Simulation summary

According to rev-vdW-DF2, N at the transition state for diffusion into the stepped Ir(211) surface (weakest-bound atom of a 5.5 atoms/nm² N adlayer (4 per supercell), between its preferred adsorption site and its preferred subsurface site in the top 2.15 Å, others still adsorbed) has a largest shift in a host atom's position caused by all nitrogen atoms in the cell of 0.97 Å and a substrate deformation energy per supercell caused by all its N atoms of 2.74 eV.
At the PBEsol ΔSCF on r2SCAN+rVV10 geometries level, a surface Hf atom (bonded to 7 O and F; 5.5 Å below the adsorbate-free surface's top heavy atom) beside intact adsorbed AlMe3 on monoclinic HfO2 (-111) surface after fluorination (18.3 × 10¹⁴ F atoms/cm²) (surface concentration Γ = 0.76 nm⁻²) (remark: its lab check passed, but had no case like this; the surface is metastable, as it has a lower form; partly dissociated, with a bond stretched by over 18%; at best metastable, as a reacted form is lower; a bond of the surface opens; less sure for a transition metal in a compound) shows a Hf 4f7/2 core-level shift with respect to the substrate line of 0.02 eV.
At the RPBE at r2SCAN's lattice level, P on Si's site next to Y on Hf's site in HfSiO4 (space group I41/amd) (charge -2, C1 symmetry, atom: the defect's P, with 3 O and 1 Si as neighbours) shows an Einstein frequency along the stiffest axis (all other atoms fixed) of 723 cm-1.
According to PBE0-D3(BJ)/SMD//B3LYP-D4 with no outer waters, the aqueous conversion of [Sn(C6H4O2)(OH)]⁻ (distorted trigonal pyramidal, singlet, ligand bound by 2 phenolic O) to [Sn(C6H5O2)(OH)2]⁻ (trigonal pyramidal, singlet, ligand bound by 1 phenolic O, protonated at phenolic O) (balanced by liquid water; ligand, in any protonation state: catecholate) (remark: not checked against measurements) has a standard-state Gibbs free energy change (25 °C) of 29.2 kJ mol⁻¹.
At the PBEsol at r2SCAN's lattice level, a Cl-for-O substitution (ClO) in monoclinic zirconia (charge +1, at a 3-fold site of O, C1 symmetry, atom: the defect's Cl, with 3 Zr and 9 O as neighbours) shows an Einstein frequency along the stiffest axis (all other atoms fixed) of 425 cm-1.
At the r²SCAN level, Mo substituting for Si at the coincidence interface of tetragonal MoSi2(110) with O-terminated α-quartz SiO2(0001) (one antisite atom per 1.59 nm², matched at 9:7 surface cells, rotated by 19°, SiO2 strained by 4.4% and 4%) (remark: not checked against measurements; an idealized interface, with no sites tried inside the SiO2; the partner has distorted; the fracture surfaces are metastable; the conductor would break within itself first; the bare oxygen-rich face may have a lower form) shows a free-surface segregation energy of an antisite atom from a substitutional site in bulk MoSi2 to the MoSi2 fracture surface (negative if bound) of -3.14 eV.
At the r²SCAN level, a La-for-Si substitution (LaSi) in TiSi (titanium monosilicide) (space group Pnma, No. 62) shows a q_Bader(La) of 0.32 e, a La site moment, m(La) of 0 μ_B, a relaxation volume ΔV_rel of 17.7 Å3, a d_min(La-Ti) of 2.44 Å and a d_min(La-Si) of 2.87 Å.
According to rev-vdW-DF2, the reaction Ru(PhEt)(chd)* → Ru(cyclo[C(CH2CH2)CHCHCHCHCH])(chd)* + H* on Ru(10-15) precovered with 5.9 CO per nm² (1.69 nm² cell, PhEt: ethylbenzene, chd: 1,3-cyclohexadiene) (remark: this method missed its lab check on clean surfaces' barriers) has a transition-state energy referenced to the vapour-phase reactant of -3.72 eV and a transition-state destabilization relative to the clean surface, both energies referenced to the gas (positive = less stable) of 1.31 eV.